Calculated properties

Within r2SCAN+rVV10 with HSE06 band edges, orthorhombic Ag$_3$PSe$_4$(010) on a tetragonal BaTe$_3$(100) substrate is found to have a valence-band edge of the film above that of the substrate of 0.207 eV and a conduction-band edge of the film above that of the substrate of 0.152 eV.
cubic K$_2$Se(111) on a rhombohedral Sr$_3$P$_2$O$_8$(0001) substrate was studied in r2SCAN+rVV10 with HSE06 band edges, where its valence-band edge of the film above that of the substrate equals 2.03 eV and its conduction-band edge of the film above that of the substrate equals -2.54 eV.
rhombohedral RbTmS$_2$(0001) on a cubic CaS(100) substrate was studied in r2SCAN+rVV10 with HSE06 band edges (remark: 4f levels left out), where its valence-band edge of the film above that of the substrate equals 2.91 eV and its conduction-band edge of the film above that of the substrate equals 2.70 eV.
rhombohedral BaTiF$_6$(01-12) on a cubic BaSnO$_3$(110) substrate was studied in r2SCAN+rVV10 with HSE06 band edges, where its valence-band edge of the film above that of the substrate equals -3.51 eV and its conduction-band edge of the film above that of the substrate equals 0.548 eV.